First-principles data

Task: estimate the EAM (force field) result for intermetallic AlCu (P-6m2, No. 187) (uniaxial [1-100] strain of -1%).
Answer: lowest zone-center optical phonon frequency (negative if imaginary) 157.6 cm^-1

Task: estimate the PW91 result for ordered Ga0.5Al0.5N (Pmn21, No. 31) (biaxially strained by +3% in the (100) plane, cell otherwise fixed).
Answer: average electron effective mass 0.23 m_0